Relaxed structures from a DFT study of Re on Si's site at the perfect screw dislocation in Si (Fd-3m)

They can include metastable forms and reference structures, such as a clean host or a free molecule. Learned potentials proposed many of the starting structures, and made any amorphous part.

The defect in the dipole's cell (ReSi575, net moment 1 μB), relaxed in r2SCAN:
576
Lattice="20.3435 -18.8596 1.9249 19.8426 18.8596 -1.9245 0 0 15.3992" pbc="T T T"
Si 28.892 9.808 -0.919
Si 13.282 8.967 -0.696
Si 26.66 9.062 -0.711
Si 13.28 6.612 -0.627
Si 15.5 9.781 -0.558
Si 24.411 13.007 -0.566
Si 17.767 5.879 -0.459
Si 24.452 5.916 -0.513
Si 19.974 9.04 -0.492
Si 22.196 9.843 -0.527
Si 15.494 12.142 -0.536
Si 22.187 12.202 -0.483
Si 17.714 12.94 -0.455
Si 19.987 6.683 -0.444
Si 17.799 3.524 -0.317
Si 17.689 15.297 -0.334
Si 19.904 16.105 -0.301
Si 19.84 18.457 -0.06
Si 15.737 0.364 -0.025
Si 39.046 0.384 -0.006
Si 13.572 -0.452 0.053
Si 5.591 0.442 0.083
Si 28.784 0.471 0.296
Si 34.417 3.498 0.278
Si 24.64 -3.518 0.394
Si 13.504 -2.811 0.366
Si 5.484 2.786 0.358
Si 26.86 -2.718 0.533
Re 32.33 4.698 0.53
Si 7.717 3.509 0.608
Si 11.305 -6.02 0.733
Si 11.318 -3.7 0.652
Si 7.711 5.884 0.703
Si 29.141 -6.666 0.83
Si 29.984 6.721 0.942
Si 9.926 6.655 1.048
Si 9.925 9.02 0.965
Si 30.015 9.075 0.983
Si 9.055 -6.689 1.062
Si 31.357 -5.889 1.166
Si 31.339 -3.511 1.245
Si 27.807 3.64 1.232
Si 27.762 5.967 1.205
Si 12.161 9.769 1.181
Si 14.412 5.846 1.344
Si 25.548 9.846 1.257
Si 25.544 12.212 1.311
Si 6.761 -2.663 1.384
Si 33.535 -2.681 1.446
Si 12.208 2.679 1.351
Si 16.634 6.649 1.439
Si 23.332 6.703 1.418
Si 16.624 9.007 1.382
Si 23.32 9.061 1.382
Si 18.846 9.809 1.43
Si 14.36 12.965 1.352
Si 4.542 -3.488 1.502
Si 25.602 2.785 1.538
Si 14.43 3.488 1.494
Si 21.111 5.902 1.488
Si 18.834 12.166 1.464
Si 21.053 12.968 1.463
Si 10.286 -0.548 1.607
Si 18.926 2.737 1.641
Si 21.141 3.545 1.621
Si 21.024 15.322 1.595
Si 33.382 -0.286 1.658
Si 25.506 0.428 1.846
Si 35.651 0.4 1.848
Si 23.34 -0.384 1.923
Si 2.189 0.415 1.9
Si 12.406 0.355 1.887
Si 18.993 0.386 1.907
Si 16.785 -0.43 1.958
Si 6.675 -0.338 2.028
Si 19.146 -16.125 2.172
Si 21.36 -15.31 2.198
Si 21.279 -3.541 2.211
Si 16.834 -2.783 2.19
Si 35.569 2.749 2.187
Si 21.345 -12.956 2.333
Si 19.086 -6.7 2.344
Si 14.621 -3.586 2.297
Si 23.49 -2.727 2.254
Si 4.356 3.573 2.283
Si 16.924 -12.213 2.384
Si 23.564 -12.151 2.408
Si 16.871 -9.853 2.438
Si 23.563 -9.793 2.441
Si 19.099 -9.058 2.386
Si 14.633 -5.941 2.431
Si 21.306 -5.896 2.351
Si 14.685 -12.951 2.546
Si 25.788 -6.63 2.512
Si 10.153 -2.771 2.52
Si 25.783 -8.985 2.577
Si 12.416 -6.73 2.646
Si 28.036 -3.496 2.576
Si 31.153 3.681 2.551
Si 12.407 -9.077 2.651
Si 28.025 -5.864 2.697
Si 8.816 2.869 2.655
Si 28.816 0.585 2.814
Si 8.71 0.563 2.933
Si 31.103 5.968 2.857
Si 11.061 5.851 3.041
Si 28.878 9.859 2.953
Si 32.503 -6.737 3.088
Si 7.932 -5.863 3.051
Si 28.952 2.903 3.096
Si 7.944 -3.495 3.161
Si 30.245 -2.764 3.201
Si 11.065 3.485 3.183
Si 13.287 6.638 3.227
Si 26.663 6.708 3.181
Si 13.277 9.002 3.155
Si 26.659 9.069 3.164
Si 24.442 5.926 3.345
Si 15.498 9.801 3.28
Si 22.194 9.836 3.32
Si 15.483 12.166 3.292
Si 24.407 12.997 3.273
Si 34.673 -3.518 3.372
Si 17.761 5.871 3.387
Si 19.982 6.677 3.401
Si 19.971 9.034 3.354
Si 22.185 12.194 3.363
Si 17.708 12.953 3.389
Si 36.901 -2.758 3.515
Si 3.391 -2.72 3.481
Si 15.571 2.699 3.476
Si 17.789 3.514 3.528
Si 24.476 3.571 3.46
Si 17.678 15.312 3.507
Si 19.895 16.111 3.547
Si 22.26 2.767 3.567
Si 36.841 -0.401 3.731
Si 26.781 -0.327 3.718
Si 3.238 -0.379 3.814
Si 15.61 0.357 3.833
Si 22.294 0.416 3.834
Si 32.474 0.42 3.783
Si 39.06 0.39 3.809
Si 19.82 18.461 3.805
Si 13.383 -0.456 3.935
Si 20.104 -0.401 3.862
Si 5.404 0.436 3.898
Si 22.489 -16.095 4.096
Si 17.982 -15.345 4.107
Si 17.953 -3.566 4.131
Si 20.164 -2.753 4.107
Si 30.385 -0.542 4.118
Si 24.639 -3.484 4.241
Si 13.491 -2.8 4.216
Si 5.472 2.794 4.207
Si 34.501 3.493 4.228
Si 18.009 -12.995 4.296
Si 24.686 -12.933 4.335
Si 20.23 -12.181 4.268
Si 20.219 -9.823 4.313
Si 15.756 -6.718 4.345
Si 22.438 -6.658 4.3
Si 17.974 -5.921 4.264
Si 32.268 2.737 4.343
Si 15.756 -9.075 4.382
Si 22.442 -9.018 4.352
Si 24.661 -5.848 4.393
Si 26.859 -2.659 4.355
Si 13.518 -12.192 4.512
Si 26.909 -12.151 4.505
Si 13.527 -9.846 4.536
Si 26.91 -9.796 4.517
Si 11.258 -3.52 4.468
Si 7.657 3.684 4.493
Si 11.263 -5.893 4.574
Si 7.67 6.003 4.567
Si 29.145 -6.685 4.685
Si 29.139 -9.043 4.761
Si 29.98 6.761 4.811
Si 9.929 9.024 4.816
Si 29.999 9.096 4.842
Si 9.042 -6.644 4.928
Si 9.923 6.666 4.892
Si 31.397 -6.016 5.001
Si 31.406 -3.695 5.065
Si 27.825 3.52 5.137
Si 27.793 5.898 5.074
Si 12.158 9.777 5.058
Si 25.53 9.871 5.108
Si 6.77 -2.696 5.206
Si 12.22 2.65 5.23
Si 14.413 5.834 5.191
Si 16.624 9.011 5.222
Si 23.312 9.065 5.235
Si 25.528 12.226 5.166
Si 14.377 12.922 5.224
Si 4.548 -3.504 5.339
Si 33.584 -2.781 5.332
Si 14.442 3.471 5.348
Si 21.101 5.907 5.339
Si 16.635 6.649 5.285
Si 23.319 6.707 5.272
Si 18.849 9.81 5.276
Si 18.836 12.169 5.306
Si 21.06 12.971 5.309
Si 25.593 2.794 5.394
Si 21.032 15.329 5.438
Si 8.69 0.531 5.455
Si 18.918 2.74 5.488
Si 21.131 3.552 5.469
Si 33.648 -0.416 5.613
Si 6.569 -0.371 5.732
Si 18.972 0.388 5.734
Si 25.692 0.447 5.661
Si 35.82 0.37 5.733
Si 16.783 -0.43 5.762
Si 23.467 -0.37 5.762
Si 2.187 0.413 5.794
Si 12.303 0.325 5.883
Si 19.133 -16.121 5.998
Si 21.355 -15.316 6.033
Si 16.828 -2.78 6.031
Si 14.617 -3.586 6.143
Si 21.291 -3.528 6.065
Si 23.507 -2.714 6.112
Si 35.667 2.707 6.077
Si 4.35 3.57 6.133
Si 21.352 -12.961 6.181
Si 16.877 -12.206 6.236
Si 19.099 -9.049 6.239
Si 19.094 -6.692 6.197
Si 21.314 -5.885 6.203
Si 23.571 -12.157 6.257
Si 16.877 -9.85 6.289
Si 23.564 -9.801 6.29
Si 14.633 -5.939 6.274
Si 14.659 -13.017 6.358
Si 25.791 -9.017 6.419
Si 25.785 -6.655 6.354
Si 28.007 -3.501 6.395
Si 8.822 2.754 6.361
Si 31.121 3.493 6.44
Si 12.399 -9.061 6.486
Si 12.408 -6.709 6.456
Si 28.009 -5.868 6.537
Si 10.162 -2.88 6.517
Si 30.362 -0.575 6.635
Si 31.135 5.86 6.602
Si 10.267 -0.574 6.788
Si 28.875 9.853 6.814
Si 7.911 -5.851 6.922
Si 30.255 -2.883 6.91
Si 11.043 5.845 6.884
Si 32.5 -6.729 6.986
Si 7.912 -3.488 7.047
Si 11.031 3.478 7.005
Si 26.649 6.731 6.996
Si 13.284 8.964 7
Si 26.65 9.081 6.996
Si 28.919 2.766 7.087
Si 13.282 6.609 7.07
Si 15.503 9.775 7.135
Si 24.41 13.006 7.138
Si 17.767 5.883 7.24
Si 24.438 5.928 7.191
Si 19.973 9.042 7.208
Si 22.197 9.843 7.176
Si 15.5 12.132 7.154
Si 22.185 12.202 7.218
Si 17.719 12.933 7.242
Si 34.702 -3.583 7.252
Si 3.409 -2.722 7.323
Si 15.592 2.71 7.338
Si 24.464 3.573 7.317
Si 19.988 6.685 7.258
Si 36.914 -2.783 7.385
Si 22.251 2.769 7.413
Si 17.805 3.528 7.387
Si 17.696 15.287 7.363
Si 19.908 16.102 7.397
Si 32.399 0.335 7.509
Si 36.871 -0.434 7.644
Si 22.293 0.415 7.639
Si 19.846 18.454 7.638
Si 3.365 -0.378 7.671
Si 20.085 -0.4 7.689
Si 26.667 -0.372 7.703
Si 15.739 0.367 7.676
Si 39.06 0.383 7.688
Si 13.573 -0.448 7.755
Si 5.591 0.438 7.779
Si 22.478 -16.093 7.947
Si 18.034 -15.338 7.97
Si 17.945 -3.562 7.977
Si 20.156 -2.751 7.952
Si 28.787 0.535 7.971
Si 18.013 -12.985 8.127
Si 20.23 -12.18 8.113
Si 22.437 -6.664 8.15
Si 17.967 -5.919 8.112
Si 24.644 -3.506 8.092
Si 13.505 -2.807 8.069
Si 5.48 2.783 8.053
Si 34.524 3.467 8.067
Si 24.688 -12.934 8.193
Si 20.223 -9.824 8.16
Si 15.752 -9.077 8.23
Si 22.443 -9.021 8.199
Si 15.748 -6.721 8.195
Si 24.659 -5.864 8.239
Si 26.865 -2.698 8.229
Si 32.307 2.648 8.22
Si 13.523 -12.222 8.318
Si 7.714 3.507 8.305
Si 26.903 -12.133 8.402
Si 13.525 -9.859 8.375
Si 26.906 -9.782 8.394
Si 11.303 -6.01 8.444
Si 11.319 -3.693 8.359
Si 7.709 5.881 8.401
Si 29.14 -6.676 8.528
Si 29.142 -9.039 8.611
Si 30.02 6.66 8.598
Si 9.924 6.649 8.747
Si 9.923 9.012 8.664
Si 30.026 9.023 8.663
Si 9.046 -6.657 8.784
Si 31.356 -5.91 8.865
Si 31.35 -3.538 8.948
Si 27.768 5.997 8.9
Si 12.16 9.754 8.88
Si 27.77 3.679 8.972
Si 14.412 5.847 9.045
Si 25.548 9.846 8.97
Si 25.542 12.213 9.019
Si 6.759 -2.666 9.091
Si 12.207 2.68 9.052
Si 16.634 6.65 9.14
Si 23.334 6.704 9.13
Si 16.623 9.008 9.083
Si 23.32 9.062 9.09
Si 18.846 9.808 9.132
Si 14.377 12.904 9.067
Si 4.539 -3.489 9.203
Si 33.583 -2.816 9.182
Si 25.585 2.791 9.247
Si 14.43 3.488 9.194
Si 21.113 5.904 9.195
Si 18.833 12.163 9.167
Si 21.053 12.967 9.165
Si 10.286 -0.547 9.312
Si 18.935 2.74 9.349
Si 21.154 3.547 9.336
Si 21.022 15.321 9.298
Si 33.484 -0.477 9.436
Si 25.506 0.431 9.543
Si 23.34 -0.382 9.62
Si 35.704 0.348 9.571
Si 2.193 0.412 9.6
Si 12.406 0.356 9.589
Si 18.995 0.388 9.61
Si 16.787 -0.429 9.659
Si 6.672 -0.339 9.73
Si 19.16 -16.125 9.86
Si 21.368 -15.309 9.891
Si 21.279 -3.54 9.91
Si 16.834 -2.783 9.891
Si 35.672 2.69 9.924
Si 21.347 -12.955 10.03
Si 19.089 -6.701 10.043
Si 14.621 -3.588 9.998
Si 23.49 -2.725 9.953
Si 4.357 3.57 9.982
Si 16.883 -12.222 10.078
Si 23.565 -12.151 10.106
Si 16.876 -9.864 10.134
Si 23.563 -9.794 10.14
Si 19.097 -9.058 10.086
Si 14.632 -5.943 10.132
Si 21.306 -5.895 10.05
Si 14.663 -13.031 10.18
Si 25.786 -6.634 10.21
Si 10.152 -2.77 10.227
Si 25.782 -8.989 10.275
Si 12.418 -6.742 10.35
Si 28.034 -3.507 10.267
Si 31.189 3.439 10.331
Si 12.415 -9.091 10.351
Si 28.022 -5.873 10.392
Si 8.811 2.869 10.354
Si 31.181 5.805 10.425
Si 28.805 0.551 10.487
Si 8.707 0.564 10.634
Si 28.905 9.803 10.65
Si 11.059 5.85 10.742
Si 32.505 -6.757 10.788
Si 7.931 -5.86 10.773
Si 28.935 2.852 10.806
Si 7.942 -3.491 10.876
Si 30.243 -2.791 10.889
Si 11.061 3.484 10.883
Si 13.284 6.636 10.928
Si 26.684 6.697 10.896
Si 13.276 8.998 10.859
Si 26.671 9.058 10.874
Si 15.5 9.787 10.993
Si 22.192 9.837 11.025
Si 15.489 12.146 11.017
Si 24.405 12.998 10.978
Si 34.71 -3.604 11.102
Si 17.76 5.872 11.09
Si 24.458 5.92 11.053
Si 19.981 6.677 11.105
Si 19.969 9.034 11.058
Si 22.183 12.194 11.067
Si 17.711 12.942 11.098
Si 36.919 -2.793 11.226
Si 3.39 -2.721 11.184
Si 15.57 2.699 11.177
Si 17.788 3.514 11.231
Si 24.515 3.566 11.198
Si 17.684 15.299 11.223
Si 22.286 2.767 11.286
Si 19.898 16.107 11.255
Si 26.775 -0.348 11.41
Si 3.237 -0.38 11.517
Si 36.87 -0.441 11.453
Si 32.512 0.318 11.463
Si 15.609 0.356 11.534
Si 22.302 0.415 11.538
Si 39.076 0.377 11.517
Si 19.824 18.457 11.517
Si 13.383 -0.46 11.636
Si 20.109 -0.401 11.563
Si 5.402 0.435 11.601
Si 22.49 -16.098 11.794
Si 18.038 -15.352 11.819
Si 17.954 -3.57 11.831
Si 20.165 -2.754 11.807
Si 30.385 -0.573 11.782
Si 24.636 -3.492 11.938
Si 13.49 -2.805 11.917
Si 5.47 2.794 11.909
Si 34.533 3.443 11.9
Si 18.011 -12.996 11.976
Si 24.684 -12.936 12.034
Si 20.228 -12.184 11.966
Si 20.219 -9.827 12.011
Si 15.756 -6.73 12.043
Si 22.436 -6.662 11.999
Si 17.973 -5.925 11.962
Si 26.855 -2.675 12.048
Si 15.758 -9.087 12.077
Si 22.441 -9.021 12.051
Si 24.658 -5.855 12.091
Si 13.551 -12.251 12.158
Si 26.907 -12.155 12.205
Si 13.542 -9.898 12.225
Si 26.906 -9.801 12.216
Si 11.259 -3.532 12.171
Si 32.347 2.59 12.16
Si 7.656 3.684 12.194
Si 11.268 -5.91 12.277
Si 7.668 6.003 12.268
Si 29.14 -6.695 12.382
Si 30.036 6.587 12.413
Si 29.136 -9.051 12.459
Si 9.927 9.025 12.518
Si 30.038 8.977 12.522
Si 9.056 -6.683 12.633
Si 9.921 6.667 12.593
Si 31.394 -6.038 12.697
Si 31.401 -3.724 12.757
Si 27.821 5.838 12.779
Si 12.156 9.778 12.761
Si 25.536 9.866 12.809
Si 6.767 -2.692 12.911
Si 12.216 2.649 12.929
Si 27.947 3.464 12.911
Si 14.411 5.833 12.892
Si 16.623 9.005 12.933
Si 23.316 9.061 12.935
Si 25.531 12.221 12.866
Si 14.371 12.927 12.939
Si 4.546 -3.504 13.042
Si 33.59 -2.844 13.026
Si 14.437 3.47 13.047
Si 21.106 5.904 13.04
Si 16.633 6.645 12.99
Si 23.326 6.704 12.974
Si 18.847 9.807 12.98
Si 18.837 12.166 13.014
Si 21.059 12.971 13.013
Si 25.671 2.776 13.13
Si 21.033 15.328 13.143
Si 8.688 0.532 13.155
Si 18.918 2.737 13.189
Si 21.134 3.549 13.172
Si 33.645 -0.501 13.302
Si 6.568 -0.369 13.437
Si 35.803 0.341 13.426
Si 18.972 0.384 13.434
Si 25.707 0.427 13.369
Si 16.782 -0.436 13.462
Si 23.475 -0.376 13.464
Si 2.189 0.412 13.501
Si 12.302 0.324 13.581
Si 19.159 -16.133 13.712
Si 21.371 -15.321 13.742
Si 16.825 -2.788 13.731
Si 14.614 -3.599 13.843
Si 21.291 -3.532 13.764
Si 23.509 -2.72 13.812
Si 35.656 2.687 13.773
Si 4.353 3.572 13.839
Si 21.35 -12.965 13.88
Si 16.881 -12.225 13.925
Si 19.095 -9.057 13.937
Si 19.091 -6.699 13.896
Si 21.311 -5.89 13.902
Si 14.672 -13.06 14.032
Si 23.569 -12.16 13.957
Si 16.874 -9.866 13.986
Si 23.561 -9.805 13.989
Si 14.63 -5.956 13.972
Si 25.788 -9.023 14.119
Si 25.779 -6.663 14.054
Si 27.996 -3.516 14.09
Si 8.822 2.755 14.062
Si 12.417 -9.115 14.18
Si 12.41 -6.749 14.156
Si 28.002 -5.878 14.235
Si 10.162 -2.883 14.213
Si 30.331 -0.62 14.291
Si 31.104 5.932 14.365
Si 10.266 -0.576 14.484
Si 7.917 -5.865 14.612
Si 30.243 -2.911 14.594
Si 31.606 2.794 14.568
Si 11.043 5.847 14.584
Si 32.497 -6.727 14.691
Si 7.915 -3.498 14.743
Si 11.031 3.479 14.705
Si 26.671 6.712 14.69
Si 29.116 2.672 14.853
Si 34.689 -3.573 14.973
Si 3.409 -2.721 15.026
Si 32.322 0.466 15.012
Si 15.587 2.707 15.034
Si 24.48 3.56 15.014
Si 36.904 -2.778 15.09
Si 22.259 2.763 15.11
Si 36.852 -0.426 15.349
Si 22.295 0.409 15.338
Si 3.366 -0.377 15.376
Si 20.086 -0.405 15.388
Si 26.661 -0.4 15.415
Si 22.483 -16.095 15.657
Si 18.029 -15.359 15.675
Si 17.942 -3.569 15.677
Si 20.155 -2.756 15.651
Si 18.01 -13.006 15.816
Si 20.227 -12.187 15.814
Si 22.432 -6.671 15.849
Si 17.962 -5.927 15.811
Si 24.688 -12.932 15.894
Si 20.218 -9.831 15.858
Si 15.745 -9.096 15.928
Si 22.439 -9.027 15.899
Si 15.741 -6.733 15.895
Si 24.654 -5.874 15.939
Si 13.548 -12.285 16.007
Si 26.904 -12.13 16.104
Si 13.519 -9.896 16.096
Si 26.907 -9.779 16.095
Si 29.143 -9.031 16.312
